DFT results

We ran PBEsol on a neutral Ag-on-Cr antisite in Rb2AgCrCl6 (Fm-3m) (40-atom cell) (remark: doubtful) and found that its net spin moment of the cell is 9 μB.